Simulation summary

Na2Zn3O4 (#15) | r²SCAN | G-modulus 33 GPa | Young's modulus 85 GPa
Mn3(PO4)2 (#14) | r²SCAN+U | G-modulus 36 GPa | Young's modulus 96 GPa
Ba2C7O (#12) | r²SCAN | G-modulus 54 GPa | Young's modulus 136 GPa
Mn15Co21Zn2 (#2) | r²SCAN | G-modulus 99 GPa | Young's modulus 245 GPa
RbBS2 (#167) | r²SCAN | G-modulus 6 GPa | Young's modulus 15 GPa
Ba4Ni3Cr(P2O7)4 (#1) | r²SCAN+U | G-modulus 28 GPa | Young's modulus 70 GPa
SrPbAl4O2(BO3)4 (#148) | r²SCAN | G-modulus 33 GPa | Young's modulus 90 GPa
CuMgBeInTe4 (#7) | r²SCAN+rVV10 | G-modulus 22 GPa | Young's modulus 57 GPa